titanium diarsenide(010) surface [Pnnm], 3.3 Å thick film / LDA (remark: doubtful) / density of states within about 0.2 eV of the Fermi level 0.561 states/eV per atom
tetragonal sodium tantalate [P4/mbm] / PBE / bulk modulus 138 GPa
MoZrLi2O6(11-20) surface [R-3], 5.1 Å thick film / HSE06@PBE / ionization potential 8.1 eV
Bi3SbTe6 [Pm], free-standing 2D crystal, layer number N = 1 / rev-vdW-DF2 / calculated band gap 0.9 eV
Sn2PbBaS4(010) surface [C2/m], 6.3 Å thick film / PBEsol / ionization potential 3.9 eV
AlAuLi2As2 [R3m], neutral lithium vacancy (4-fold site), 24 atoms per supercell / PBEsol / density of states within about 0.4 eV of the Fermi level 0.127 states/eV per atom
AlInO3 [C2/m] / PBE0@PBE / calculated smallest direct gap 5.142 eV
Hg2AsI(11-20) surface [R3m], 4.5 Å thick film / PET-MAD-S 1.6 (machine-learned potential) / surface energy 0.1 J/m²
iron(III) niobate(100) surface [Cmmm], 13.0 Å thick film / PBEsol (remark: not the ground state) / net magnetic moment 0.7 μB per atom
NbV2TiSi4 [Pmm2] / PBEsol (remark: doubtful) / lattice constant a 3.067 Å / lattice constant b 7.922 Å / lattice constant c 4.635 Å
MoTaN2(10-10) surface [P-3m1], 7.4 Å thick film / PBEsol / mean distance to the nearest neighbour 2.121 Å / distance between the film's outermost nuclei 6.217 Å / shortest distance between two atoms 2.089 Å
B33 NiHf(001) surface, 10.2 Å thick film / PBE / surface energy 2.0 J/m²
Sn4As3 [R-3m], (10-11) surface, 7.2 Å film / PBE / density of states within about 0.2 eV of the Fermi level 0.296 states/eV per atom
LiSbTe2 [P-42_1m], bromine atom occupying a tellurium lattice site, sublattice concentration 1/16 / PBEsol (remark: doubtful) / substitution energy -0.8 eV
Co2LaGe [R-3m] / PBE (remark: doubtful) / density of states within about 0.2 eV of the Fermi level 0.733 states/eV per atom
GaInSe3 [R3c], germanium atom occupying a gallium lattice site, x_Ge = 25% / LDA / density of states within about 0.4 eV of the Fermi level 0.168 states/eV per atom